Computed values

Q: What does binary-encounter-Bethe (BEB) theory on Hartree-Fock orbitals with an ωB97M-V threshold give for gaseous GaH2(SMe) (name: dihydrido(methanethiolato)gallium) (remark: not checked against measurements)?
A: The electron-impact ionization rate coefficient (Maxwellian electrons, kT = 2 eV) is 3.9e-16 m³/s, the electron-impact ionization rate coefficient (Maxwellian electrons, kT = 3 eV) is 2.9e-15 m³/s, the electron-impact ionization rate coefficient (Maxwellian electrons, kT = 5 eV) is 1.7e-14 m³/s and the electron-impact ionization rate coefficient (Maxwellian electrons, kT = 10 eV) is 8e-14 m³/s.

Task: estimate the binary-encounter-Bethe (BEB) theory on Hartree-Fock orbitals with an ωB97M-V threshold result for gaseous LaCl3(SMe2) (name: trichloro(dimethyl sulfide)lanthanum) (remark: not checked against measurements; Hartree-Fock's electronic state may differ from DFT's).
Answer: electron-impact ionization rate coefficient (Maxwellian electrons, kT = 2 eV) 4.6e-16 m³/s, electron-impact ionization rate coefficient (Maxwellian electrons, kT = 3 eV) 4.3e-15 m³/s, electron-impact ionization rate coefficient (Maxwellian electrons, kT = 5 eV) 3e-14 m³/s and electron-impact ionization rate coefficient (Maxwellian electrons, kT = 10 eV) 1.6e-13 m³/s

Q: What does binary-encounter-Bethe (BEB) theory on Hartree-Fock orbitals with an ωB97M-V threshold give for gaseous CCl2BrI (name: bromodichloroiodomethane) (remark: not checked against measurements)?
A: The electron-impact ionization rate coefficient (Maxwellian electrons, kT = 2 eV) is 4.8e-16 m³/s, the electron-impact ionization rate coefficient (Maxwellian electrons, kT = 3 eV) is 3.9e-15 m³/s, the electron-impact ionization rate coefficient (Maxwellian electrons, kT = 5 eV) is 2.5e-14 m³/s and the electron-impact ionization rate coefficient (Maxwellian electrons, kT = 10 eV) is 1.2e-13 m³/s.

Q: What does binary-encounter-Bethe (BEB) theory on Hartree-Fock orbitals with an ωB97M-V threshold give for gaseous ScO(OH) (name: hydroxooxoscandium) (remark: not checked against measurements; Hartree-Fock's electronic state may differ from DFT's)?
A: The electron-impact ionization rate coefficient (Maxwellian electrons, kT = 2 eV) is 3e-16 m³/s, the electron-impact ionization rate coefficient (Maxwellian electrons, kT = 3 eV) is 2.2e-15 m³/s, the electron-impact ionization rate coefficient (Maxwellian electrons, kT = 5 eV) is 1.2e-14 m³/s and the electron-impact ionization rate coefficient (Maxwellian electrons, kT = 10 eV) is 5.7e-14 m³/s.